First-principles data

Formula	Space group	System	Functional	Remark	Result
SnPdY	P31m	neutral antisite Sn on the Pd sublattice (Sn<sub>Pd</sub>) (next to 3 Sn and 6 Y), 27-atom supercell	PBEsol	-	density of electronic states g(E) within roughly 0.4 eV on either side of the Fermi level 0.416 states/eV per atom
Ga<sub>3</sub>Ni<sub>2</sub>Mn	P4/mmm	-	PBEsol	-	average volume per atom 12 A^3/atom
Fe<sub>8</sub>Sc<sub>3</sub>Mg	R3m	neutral antisite Mg on the Sc sublattice (Mg<sub>Sc</sub>) (next to 12 Fe, 1 Mg and 3 Sc), 36-atom supercell	r2SCAN	-	mean outward displacement of first-shell atoms from the defect site 0.000 angstrom; maximum change in position of a host atom 0.020 angstrom
orthorhombic beryllium silicon nitride	-	Cr dopant on a Si site (Cr<sub>Si</sub>), 1 out of 8	PBEsol	-	total spin magnetic moment of the cell 2 Bohr magnetons; largest single-site spin moment (m<sub>max</sub>) 1.606 Bohr magnetons
TiHf<sub>5</sub>C<sub>3</sub>N<sub>3</sub>	P3m1	B dopant on a C site (B<sub>C</sub>) (site 1 of 3), 1 out of 9	optPBE-vdW	-	density of electronic states g(E) within roughly 0.4 eV on either side of the Fermi level 0.236 states/eV per atom
Mg<sub>5</sub>CaP<sub>4</sub>(11-20) surface	P-3m1	film thickness 4.2 Å	PBEsol	-	specific surface energy 0.9 J/m²
Cs2CaH4	I4/mmm	neutral Ca interstitial, 35-atom cell	r2SCAN	doubtful: the moment doesn't fit the electron count, so bands are partly filled on this k-mesh	total spin magnetic moment of the cell 1.102 Bohr magnetons; largest single-site spin moment (m<sub>max</sub>) 0.145 Bohr magnetons
Ni<sub>5</sub>GeSi	P4/mmm	-	BLYP	-	density of electronic states g(E) within roughly 0.4 eV on either side of the Fermi level 0.423 states/eV per atom